With BEEF-vdW, we obtain for Ru3Co2Rh3 [Pmm2] (remark: doubtful: it includes the strain energy of another functional's geometry) an energy of mixing from Ru3Rh5 and Ru3Co5 in the Pmm2 structure of 23.95 meV/atom.
Calculations on trigonal K2CuCoH6(11-20) surface [No. 164] (11.1 Å slab) with r2SCAN yield a surface energy of 0.43 J/m².
Calculations on orthorhombic NbW2Mo3(010) surface [No. 65] (4.7 Å slab) with PBEsol yield a work function of 4.07 eV.
With HSE06+D3(BJ), we obtain for PtV2Te6 [C2/m] a magnetic moment of 0.42 μB per atom.
With HSE06, we obtain for a neutral Cd-on-Zn antisite (site 2 of 2) in CdHgZn2S4 [Pm] (32-atom cell, from the pure elements) a formation energy of 0.27 eV.
With HSE06, we obtain for Ge substituting for In (site 1 of 3) in In2S3 [I41/amd] (1 in 16) (remark: doubtful) a net spin moment of the cell of 0.000 μB and a largest spin moment on one atom of 0.000 μB.
With PET-OMat-S+D3(BJ) (machine-learned potential), we obtain for Ag substituting for Mg in Ba2MgH6 [Fm-3m] (1 in 8) a substitution energy of 2.32 eV.
With HSE06, we obtain for PrAlO3 [R-3c] a magnetic moment of 0.40 μB per atom.
Calculations on HfZrCl4Br4 [P2] with HSE06+D3(BJ) (remark: doubtful) yield a hole mass (harmonic mean over directions) of 1.491 m_e.
Calculations on a neutral Pd vacancy (site 2 of 4) in Fe3Co2Pd4Ni3 [Pmm2] (48-atom cell) with r2SCAN yield a mean outward shift of the defect site's first shell of neighbours of -0.085 Å and a largest shift of a host atom of 0.156 Å.
Calculations on the (111) surface of Hf6Zr2N [Fm-3m] (15.4 Å film) with r2SCAN yield a density of states within about 0.2 eV of the Fermi level of 1.169 states/eV per atom.
Calculations on rhombohedral Mg2InN [No. 166] with r2SCAN+D3(BJ)-ATM yield a density of states within about 0.2 eV of the Fermi level of 0.248 states/eV per atom.
With r2SCAN, we obtain for a Ti atom occupying a Lu lattice site (Ti_Lu) in pyrochlore Lu2Sn2O7 (1-in-8 replacement) a lattice constant a of 10.29 Å, a mean distance from the doped site to its 8 nearest neighbours of 2.420 Å and a change in volume per atom of -0.301 %.
Calculations on a sheet of triclinic HgPF6Br [No. 1] (1L) with HSE06+D3 (remark: doubtful) yield a hole mass (harmonic mean over directions) of 0.846 m_e.
With HSE06, we obtain for the (001) surface of MgIr2O6 [P42/mnm] (9.3 Å film) a computed band gap of 0.00 eV.
Calculations on orthorhombic SrLa5Ag6(100) surface [No. 65] (8.0 Å slab) with SOGGA yield a work function of 2.86 eV.